DFT results

compound, system, functional, remark, result
a-InGaZnO4 cooled at a rate of 270 × 10¹² K/s, "O atom (bonded to 1 In, 2 Ga and 1 Zn; to 1 In and 2 Ga without the defect; 3.91 Å from the defect) at an O vacancy holding one H (charge -1; as H on metal; the missing O was bonded to 1 In and 3 Zn; nearest metals In at 1.6 Å, In at 1.8 Å, Zn at 2.0 Å, Zn at 3.6 Å and In at 3.9 Å)", LAK on r2SCAN geometries, "such values missed their lab check; a learned potential made the glass; metals trap two of the electrons, and in HSE06 such forms are almost never as stable as charge +1; includes a lasting rearrangement of the glass", ¹⁷O quadrupolar coupling constant C_Q 2.99 MHz
amorphous In-Ga-Zn oxide (In:Ga:Zn = 4:1:1), "O atom (bonded to 3 In and 1 Zn at 1.92 to 2.30 Å), defect-free, quenched sample 2", LAK on r2SCAN geometries, such values missed their lab check; a learned potential made the glass, ¹⁷O quadrupolar coupling constant C_Q -0.89 MHz
a-Ga2O3, "O atom (bonded to 3 Ga at 1.78 to 2.27 Å), defect-free, quenched sample 1", LAK on r2SCAN geometries, "such values missed their lab check; a learned potential made the glass; the sign means little, as η is near 1", ¹⁷O quadrupolar coupling constant C_Q 5.48 MHz
amorphous In-Ga-Zn oxide (In:Ga:Zn = 2:1:1), "O atom (bonded to 4 In; 3.63 Å from the defect) at an O vacancy holding one H (charge +1; as H on metal; the missing O was bonded to 1 In and 2 Ga; nearest metals Ga at 1.8 Å, In at 2.0 Å, Ga at 2.7 Å, Zn at 3.2 Å and In at 3.3 Å)", r²SCAN, such values missed their lab check; a learned potential made the glass, ¹⁷O quadrupolar coupling constant C_Q -2.55 MHz; quadrupolar asymmetry parameter ηQ 0.34
amorphous In-Ga-Zn oxide (In:Ga:Zn = 4:2:3), "O atom (bonded to 2 In and 1 Ga; 3.24 Å from the defect) at an O vacancy holding two H (charge +2; as one H on metal and a hydroxyl; the missing O was bonded to 2 In and 2 Ga; nearest metals Ga at 1.8 Å, Ga at 2.2 Å, In at 2.4 Å, In at 2.5 Å and Zn at 3.5 Å)", r²SCAN, such values missed their lab check; a learned potential made the glass, ¹⁷O quadrupolar coupling constant C_Q 4.27 MHz; quadrupolar asymmetry parameter ηQ 0.36
amorphous In2O3, "O atom (bonded to 4 In; 3.42 Å from the defect) at interstitial H (charge -1; as a hydroxyl; nearest metals In at 2.6 Å, In at 2.7 Å, In at 3.0 Å, In at 3.2 Å and In at 3.2 Å)", r²SCAN, "such values missed their lab check; a learned potential made the glass; it may ionize in a larger cell; metals trap two of the electrons, and in HSE06 such forms are almost never as stable as charge +1; includes a lasting rearrangement of the glass", ¹⁷O quadrupolar coupling constant C_Q 1.94 MHz; quadrupolar asymmetry parameter ηQ 0.76
"amorphous mixed oxide of indium, gallium and zinc in the atomic proportions 3:1:1", "O atom (bonded to 2 In and 2 Zn; 3.45 Å from the defect) at interstitial H (charge -1; as a hydroxyl; nearest metals Ga at 2.4 Å, Zn at 2.7 Å, Ga at 2.8 Å, Zn at 2.8 Å and Zn at 3.0 Å)", r²SCAN, "such values missed their lab check; a learned potential made the glass; it may ionize in a larger cell; metals trap two of the electrons, and in HSE06 such forms are almost never as stable as charge +1; includes a lasting rearrangement of the glass", ¹⁷O quadrupolar coupling constant C_Q -1.47 MHz; quadrupolar asymmetry parameter ηQ 0.84
amorphous In-Ga mixed oxide with a molar In-to-Ga ratio of 1:2, "O atom (bonded to 3 Ga; 2.78 Å from the defect) at an O vacancy holding one H (charge +1; as H on metal; the missing O was bonded to 2 In and 2 Ga; nearest metals Ga at 1.8 Å, Ga at 2.2 Å, In at 2.3 Å, In at 2.7 Å and Ga at 3.5 Å)", LAK on r2SCAN geometries, "such values missed their lab check; a learned potential made the glass; includes a lasting rearrangement of the glass; the sign means little, as η is near 1", ¹⁷O quadrupolar coupling constant C_Q 5.16 MHz
"amorphous mixed oxide of indium, gallium and zinc in the atomic proportions 1:1:4", "O atom (bonded to 2 In and 2 Zn; 2.64 Å from the defect) at interstitial H (charge +1; as a hydroxyl; nearest metals Zn at 2.5 Å, In at 2.6 Å, Ga at 2.7 Å, In at 2.8 Å and Zn at 2.9 Å)", r²SCAN, such values missed their lab check; a learned potential made the glass, ¹⁷O quadrupolar coupling constant C_Q 3.72 MHz; quadrupolar asymmetry parameter ηQ 0.74
amorphous In-Zn mixed oxide with a molar In-to-Zn ratio of 1:3, "O atom (bonded to 1 In and 3 Zn; 2.56 Å from the defect) at an O vacancy holding one H (charge +1; as H on metal; the missing O was bonded to 1 In and 3 Zn; nearest metals In at 1.9 Å, Zn at 2.0 Å, Zn at 2.0 Å, Zn at 2.3 Å and Zn at 3.4 Å)", r²SCAN, such values missed their lab check; a learned potential made the glass; includes a lasting rearrangement of the glass, ¹⁷O quadrupolar coupling constant C_Q -2.07 MHz; quadrupolar asymmetry parameter ηQ 0.81
amorphous In-Ga-Zn oxide (In:Ga:Zn = 10:1:1), "O atom (bonded to 3 In; 2.75 Å from the defect) at interstitial H (charge -1; as H on metal; nearest metals In at 1.8 Å, In at 2.7 Å, In at 2.7 Å, In at 3.1 Å and In at 3.1 Å)", HSE06 on r2SCAN geometries, such values missed their lab check; a learned potential made the glass; usually not the lowest form at this charge, ¹⁷O quadrupolar coupling constant C_Q 4.19 MHz
"amorphous mixed oxide of indium, gallium and zinc in the atomic proportions 3:1:2", "O atom (of a hydroxyl; neighbours In at 2.15 Å (which has 6 O), In at 2.17 Å (6 O), Zn at 2.25 Å (5 O); H at 0.970 Å; 0.97 Å from the defect) at interstitial H (charge -1; as a hydroxyl; nearest metals In at 2.6 Å, In at 2.6 Å, Ga at 2.7 Å, Zn at 2.8 Å and In at 3.1 Å)", HSE06 on r2SCAN geometries, "such values missed their lab check; a learned potential made the glass; it may ionize in a larger cell; metals trap two of the electrons, and in HSE06 such forms are almost never as stable as charge +1", ¹⁷O quadrupolar coupling constant C_Q -5.34 MHz; quadrupolar asymmetry parameter ηQ 0.80